Si(001)/TiN(001) heterointerface with As atoms occupying Si sites, at a coverage of 1.35 × 10¹⁴ atoms cm⁻² by r2SCAN (remark: an idealized interface; this method failed its lab check) => change in electron barrier height upon doping -0.24 eV
boron replacing silicon at the interface between type-A CoSi$_{2}$(111) and Si(111), at a coverage of 1.95 × 10¹⁴ atoms cm⁻² by HSE06 (remark: another sort of site lies lower; a nearly equal site gives another shift; the Fermi level reaches a band edge; a lone dopant may differ; an idealized interface; the same calculation in r2SCAN failed its lab check) => change in electron barrier height upon doping 0.82 eV
Si(001)/NiSi$_{2}$(001) heterointerface with P atoms occupying Si sites, at a coverage of 1.69 × 10¹⁴ atoms cm⁻² by r2SCAN (remark: the Fermi level reaches a band edge; an idealized interface; this method failed its lab check) => change in electron barrier height upon doping -0.26 eV
NiGe(101)/Ge(111), Cl interstitial at the interface, at a coverage of 1.79 × 10¹⁴ atoms cm⁻² by HSE06 (remark: another sort of site lies lower; a coarse k-mesh; a lone dopant may differ; an idealized interface; the same calculation in r2SCAN failed its lab check) => change in electron barrier height upon doping 0.15 eV
interstitial O at the NiSi(001)/Si(001) interface, at a coverage of 1.12 × 10¹⁴ atoms cm⁻² by r2SCAN (remark: another sort of site lies lower; an idealized interface; this method failed its lab check) => change in electron barrier height upon doping 0.01 eV
S_P substitutional defect at the interface between Au(001) and InP(001), at a coverage of 1.43 × 10¹⁴ atoms cm⁻² by HSE06 (remark: a lone dopant may differ; an idealized interface; the same calculation in r2SCAN failed its lab check on Si and Ge) => change in electron barrier height upon doping -0.33 eV
C49-TiSi$_{2}$(131)/Si(111):Sb_Si, interface site, at a coverage of 1.3 × 10¹⁴ atoms cm⁻² by r2SCAN (remark: an idealized interface; this method failed its lab check) => change in electron barrier height upon doping -0.15 eV
interfacial Si occupying the Ga site at the Au(001)/β-Ga$_{2}$O$_{3}$(100) contact, at a coverage of 0.71 × 10¹⁴ atoms cm⁻² by r2SCAN (remark: the Fermi level reaches a band edge; an idealized interface; this method failed its lab check on Si and Ge) => change in electron barrier height upon doping -0.18 eV
O as an interstitial at the interface of TiN(001) on Si(001), 1.35×10¹⁴ per cm² by HSE06 (remark: a coarse k-mesh; an idealized interface; the same calculation in r2SCAN failed its lab check) => change in electron barrier height upon doping -0.01 eV
scandium substitution for nickel at the NiGe(010)/Ge(001) interface, at a coverage of 1.55 × 10¹⁴ atoms cm⁻² by HSE06 (remark: another sort of site lies lower; a coarse k-mesh; a lone dopant may differ; an idealized interface; the same calculation in r2SCAN failed its lab check) => change in electron barrier height upon doping -0.16 eV
Te in place of Si at the interface of NiSi(100) on Si(111), 1.3×10¹⁴ per cm² by r2SCAN (remark: an idealized interface; this method failed its lab check) => change in electron barrier height upon doping 0.01 eV
Ga in place of Si at the interface of Er3Si5(0001) on Si(111), 1.3×10¹⁴ per cm² by HSE06 (remark: a nearly equal site gives another shift; a coarse k-mesh; an idealized interface; the same calculation in r2SCAN failed its lab check) => change in electron barrier height upon doping 0.24 eV